Calculated properties

Crystal & Space group & Case & Method & Result \\
\hline
Al1 N4 Sc3 & R-3m, No. 166 & - & PET-MAD-S 1.6+D3(BJ) (machine-learned potential) & volume 10 Å³ per atom \\
Cd1 Mg1 O3 Zn1 & P3m1, No. 156 & (0001)-plane biaxial strain: -3% & DFT-PBEsol & hole mass (harmonic mean over directions) 1.021 m_e; energy relative to the unstrained cell 18.76 meV/atom; mean in-plane stress, positive in tension -9.518 GPa \\
S1 Se1 W1 & - & two-dimensional structure & PET-MAD-S 1.6 (machine-learned potential) & lowest optical phonon at the zone centre (negative if imaginary) 187.9 cm⁻¹ \\
Cr1 Ni3 Sb4 V1 & P63/mmc, No. 194 & - & DFT-PBE & volume 17 Å³ per atom \\